DFT results

Crystal, Case, Theory, Remark, Result
carbon-depositing step CCHCHCHCC* → CCHCHCHC* + C* on mixed aluminum/ruthenium-terminated RuAl(110), -, rev-vdW-DF2, not checked against measurements, reaction energy with each species adsorbed separately -0.59 eV
elementary step CH3CH2I* + * → CH2CH2I* + H* on Pt(111), -, r²SCAN+rVV10//rev-vdW-DF2, not checked against measurements, reaction energy with each species adsorbed separately -0.23 eV
reaction AlCpCl* → Al(Cp)* + Cl* on Al/Cu-terminated η2-CuAl(001) (axes b < c < a), -, optB88-vdW//rev-vdW-DF2, this method puts whole depositions too far uphill, reaction energy with each species adsorbed separately 0.02 eV
α-Al2O3(0001) slab with a fluorinated surface holding 15.3 F per nm², "ligand transfer F* + Si(CH3)3(OCH3) → OCH3* + SiF(CH3)3, which hands OCH3 to a top Al atom (originally bonded to 3 O and 3 F), periodic surface cell, 1.37 nm² in area", RPBE//r²SCAN+rVV10, not checked against measurements; a surface atom is also pulled from its site, "reaction energy with products still adsorbed, relative to the separated reactants 1.44 eV"